Computed values

* hexagonal C2GaTa in P63mc, No. 186: GGA-PBE elastic stiffness constant C13 85.53 GPa, elastic stiffness constant C33 259.0 GPa, elastic stiffness constant C44 41.84 GPa, Voigt-Reuss-Hill Poisson ratio ν_VRH 0.325, longitudinal sound velocity v_l (polycrystalline) 5.398 km/s, polycrystalline transverse sound velocity 2.748 km/s
* 4H-Ge: PET-OMat-S (machine-learned potential) bulk modulus B_0 54 GPa; vs experiment: Ge (diamond, Fd-3m): bulk modulus = 76 GPa
* monoclinic AgMn3Na5O6 in C2/c, No. 15: PBE+U magnetic moment per atom 0.00 Bohr magnetons per atom
* rhombohedral Al2MgO6Sn in R32, No. 155: CHGNet 0.3.0 (machine-learned potential) cell volume per atom 9.9 A^3/atom
* O4SiZn2 phase II, +1.5% (001) biaxial strain, out-of-plane dimension fixed: r²SCAN (remark: doubtful) harmonic average of the effective mass of holes over crystal directions 2.864 m₀
* orthorhombic NbO5Ta in Cmcm, No. 63: GGA-PBE effective mass of electrons 0.41 m₀
* rhombohedral B2NP in R-3m, No. 166: GGA-PBEsol crystal density 3.632 g/cm^3, mean NN distance 1.914 Å, a 2.679 Å, lattice constant c 14.70 Å, mean distance d_avg of the 6 nearest atoms from the B site 1.980 Å
* Ge3Si13 in Pm, +0.75% biaxial strain in the (001) plane: Tersoff (force field) ΔE vs. the undeformed cell 1.502 meV/atom, average in-plane stress (tensile positive) 1.545 GPa
* tetragonal Cu3Pd2 in P4/mmm, No. 123, applied [110]–[001] shear of +1.12%: DFT-LDA (remark: doubtful) D(E) averaged from about 0.2 eV below to about 0.2 eV above E_F 0.401 states/eV per atom
* wurtzite GaP: GGA-PBE G_VRH 50.77 GPa, E_Hill 124.7 GPa, E − E_ZB 9.64 meV/atom, Voigt-Reuss-Hill Poisson ratio ν_VRH 0.228, estimated Vickers hardness (empirical correlation) 7.667 GPa; vs experiment: GaP (F-43m): shear modulus = 56.5 GPa, Young's modulus = 140 GPa, Poisson's ratio = 0.31 (single crystal), Knoop hardness = 950 kgf/mm² (25 g load, orientation-dependent)
* orthorhombic K4O5Sb2 in Amm2, No. 38: PET-OMat-S (machine-learned potential) cell volume per atom 21.8 A^3/atom
* monoclinic K2LaScTe4 in C2/m, No. 12: GGA-PBE lowest q = 0 optical phonon frequency ν_opt (minus sign if imaginary) 58.36 cm-1
* rhombohedral ClGaLiN in R3m, No. 160: r²SCAN calculated smallest direct gap 2.949 eV
* monoclinic NiO8Ti3Tl in Cm, No. 8: r²SCAN maximum site-projected spin moment 1.610 Bohr magnetons
* calcite LuBO3 in R-3c, -2% biaxial strain in the (0001) plane: r²SCAN harmonic average of the effective mass of holes over crystal directions 1.310 m₀, ΔE vs. the undeformed cell 9.218 meV/atom, average in-plane stress (tensile positive) -6.013 GPa
* monoclinic CN2Nb3 in C2/m, No. 12: r²SCAN minimum first-shell coordination distance d_min of C 2.163 Å, distance from carbon to the furthest atom in its first coordination sphere 2.200 Å
* cubic BiK2O6Ta in Fm-3m, No. 225: GGA-PBEsol (remark: doubtful) ε(0) 28.3
* ZrSiCSn in Pmn21: DFT-LDA (remark: doubtful: it includes the strain energy of another functional's geometry) enthalpy of formation 0.05 eV atom⁻¹
* Hf3Ti3N4O6 in Cm: GGA-PBE (remark: doubtful: it includes the strain energy of another functional's geometry) enthalpy of formation -2.64 eV atom⁻¹
* hexagonal Cd5Cu5Sr2 in P-6m2, No. 187: SevenNet-l3i5 (machine-learned potential) elastic stiffness constant C44 18.64 GPa
* monoclinic CdGeH2O4 in Pm, No. 6: GGA-PBEsol (remark: without LO-TO splitting) highest-frequency Γ mode without LO–TO splitting 2273 cm-1
* B33 NiZr in Cmcm, No. 63, under 10 GPa: GGA-PBEsol calculated E_gap 0.00 eV; vs experiment: NiZr (CrB type, Cmcm) at ambient pressure: band gap = 0 eV (a metal, no gap)
* orthorhombic ordered In0.25Ga0.75Sb in Amm2, No. 38: GGA-PBE enthalpy of formation -0.14 eV atom⁻¹
* monoclinic AsB2In2P3 in Pm, No. 6: PET-OMat-S (machine-learned potential) G_VRH 26.90 GPa, E_Hill 70.69 GPa, Voigt-Reuss-Hill Poisson ratio ν_VRH 0.314, estimated Vickers hardness (empirical correlation) 4.063 GPa, longitudinal sound velocity v_l (polycrystalline) 4.603 km/s, polycrystalline transverse sound velocity 2.398 km/s
* orthorhombic O2PbSn in Cmc21, No. 36, +1.5% equibiaxial strain in (001): rev-vdW-DF2 effective mass of electrons 0.29 m₀
* monoclinic CoK2O4Si in Pc, No. 7: r²SCAN magnetic moment per atom 0.38 Bohr magnetons per atom
* sphalerite-type CdTe: HSE calculated E_gap 1.18 eV; vs experiment: band gap = 1.5 eV (sphalerite, at Γ)
* Pd3Sn in Pmmn, +0.8% biaxial strain in the (100) plane: GGA-PBEsol D(E) averaged from about 0.2 eV below to about 0.2 eV above E_F 0.382 states/eV per atom, ΔE vs. the undeformed cell 1.671 meV/atom, average in-plane stress (tensile positive) 2.143 GPa
* cubic H6Na2Pt in Fm-3m, No. 225, +2% equibiaxial strain in (001): GGA-PBEsol crystal density 4.220 g/cm^3, mean NN distance 1.851 Å, minimum first-shell coordination distance d_min of H 1.644 Å, distance from hydrogen to the furthest atom in its first coordination sphere 1.645 Å, perpendicular strain ε_⊥ along the (001) normal -1.341 %
* triclinic NiO3Rb4 in P-1, No. 2: PBE+U magnetic moment per atom 0.25 Bohr magnetons per atom
* tetragonal O2V in I41/a, No. 88, in the NbO2 lattice: GGA-PBE mean NN distance 1.811 Å, mean distance d_avg of the 6 nearest atoms from the V site 2.058 Å
* AsTaO4 in Cmmm, at 4.5 GPa: GGA-PBEsol distance from tantalum to the furthest atom in its first coordination sphere 2.013 Å, (V − V_0)/V_0 -2.520 %